surface reaction CuO(acac)(ads) → Cu(acac)(ads) + O(ads) on Cu(111), acac: acetylacetonate / harmonic transition-state theory on r2SCAN+rVV10//rev-vdW-DF2 (remark: the same calculation in rev-vdW-DF2 missed its lab check on barriers; the saddle has no imaginary mode on a rigid slab) / log10 of the forward rate constant in s⁻¹ at 200 °C 6.8 / log10 of the forward rate constant in s⁻¹ at 300 °C 7.9 / log10 of the forward rate constant in s⁻¹ at 400 °C 8.7 / base-10 logarithm of the per-site reverse rate constant in s⁻¹ at 300 °C and unit coverages 10.0
the reaction Mo(CH2CHCH2)* + O* → Mo(CH2CCH2)* + OH* on Mo(111) / harmonic transition-state theory on r2SCAN+rVV10//rev-vdW-DF2 (remark: the same calculation in rev-vdW-DF2 missed its lab check on barriers) / 200 °C forward rate constant per site at unit coverages, log10(k/s⁻¹) -0.2 / 300 °C forward rate constant per site at unit coverages, log10(k/s⁻¹) 2.0 / 400 °C forward rate constant per site at unit coverages, log10(k/s⁻¹) 3.6 / base-10 logarithm of the per-site reverse rate constant in s⁻¹ at 300 °C and unit coverages 6.4